Calculated properties

Formula	Symmetry	System	Functional	Remark	Result	lab value
chalcopyrite MgGeAs2	-	fixed MgSiAs2 cell	WC	-	bulk modulus 72 GPa	-
Cd3SiO5	P4/nmm	-0.5% biaxial strain in the (001) plane	DFT-PBEsol	doubtful	reciprocal of the direction-averaged inverse hole effective mass 1.122 mₑ	-
Nb2O5	No. 59	(010) in-plane biaxial strain of +1.5%	DFT (LDA)	-	me* 0.61 mₑ	Nb2O5 (α): electron mass 4 m_e (oxygen-deficient, n-type, Seebeck effect)
WMo3S6Se2	Pm	-	GW (G0W0@PBE)	-	computed Eg 1.26 eV	-
Ta2MnFe	No. 123	-	DFT (LDA)	doubtful: it includes the strain energy of another functional's geometry	ΔEf -0.21 eV atom⁻¹	-
cubic perovskite BaTiO3	-	(001) in-plane biaxial strain of +1.6%	r2SCANh	-	computed Eg 2.86 eV	unstrained BaTiO3 (Pm-3m): band gap 3.41 eV (thermal gap from high-temperature equilibrium conductivity (above 600 C), conductivity minimum vs PO2)
PtWSe4	No. 10	-	rev-vdW-DF2	-	average volume per atom 21.6 Å3/atom	-
ferruccite (NaBF4)	No. 63	(001)-plane biaxial strain: +2%, cell clamped out of plane	DFT (LDA)	-	computed Eg 8.11 eV	-
MnFe2Co4Ni5	No. 47	uniaxial [001] strain of +3.6%	DFT (LDA)	-	N(E) within ~0.4 eV of EF 1.216 states/eV per atom; near-EF spin polarization -12.21 %; max. atomic spin moment ms 2.606 μB	-
Mg3CdZn4O8	No. 6	uniaxial [001] strain of +2%	DFT-PBEsol	-	me* 0.19 mₑ	-
InGa2P3	No. 156	uniaxial [0001] strain of -3%	GW (G0W0@PBE)	-	computed Eg^dir 1.651 eV	-
ScInSi2O7	No. 5	-	MACE-MPA-0 (machine-learned potential)	-	ΔEf -2.86 eV atom⁻¹	-
SrLaFeO4	No. 63	-	PBE+U	-	length of lattice vector a 5.532 Å; lattice constant b 12.71 Å; cell parameter along the c axis 5.536 Å	-
BaSrZr2O6	No. 65	-	WC	-	ΔEf -3.58 eV atom⁻¹	-
AlBSb2	No. 12	-	rev-vdW-DF2	-	density 5.163 g/cm3; average distance from each atom to its closest neighbor 2.244 Å; length of lattice vector a 27.42 Å; lattice constant b 3.868 Å; cell parameter along the c axis 6.902 Å; ∠(a, c) of the conventional cell 98.61 °	-
InGa2SbAs2	No. 156	-	optB88-vdW	-	elastic stiffness constant C44 24.98 GPa; Poisson's ratio νH in the Hill approximation 0.267; Vickers hardness (empirical model) 4.225 GPa; polycrystalline longitudinal sound velocity 4.089 km s⁻¹; S-wave velocity of the polycrystalline material 2.306 km s⁻¹; ΘD (elastic) 252.5 K	-